Simulation summary

formula	space group	system	theory	remark	result
MnPtFe6	P4/mmm	neutral Pt vacancy, 32-atom cell	PBEsol	doubtful	average nearest-neighbor outward relaxation at the defect site -0.075 Å; maximum displacement of a host atom from its unrelaxed position 0.173 Å
MgZn3S2Se2	P3m1, No. 156	neutral Zn-on-Mg antisite defect, relative to the pure elements, supercell of 32 atoms	SCAN	doubtful: it includes the strain energy of another functional's geometry	ΔEf 1.49 eV
BAl2P2As	Imm2, No. 44	(100)-oriented surface, t_film = 7.3 Å	PBE0@PBE	-	computed lowest direct band-gap energy E_dir 2.423 eV
titanium orthosilicate (TiSiO4)	Cmmm, No. 65	(100)-oriented surface, t_film = 12.6 Å	BLYP	-	E_vac − E_CBM 5.95 eV